Within r2SCAN, ScHf4N5 (R-3m) is found to have a C11 of 478 GPa, a C12 of 154 GPa, a C13 of 169 GPa, a C33 of 460 GPa, a C44 of 195 GPa and a C14 of 38.0 GPa. Within r2SCAN, CaMnB4 (Cmmm) is found to have a log-log slope of magnetic moment versus volume of 2.10 and a B of 165 GPa.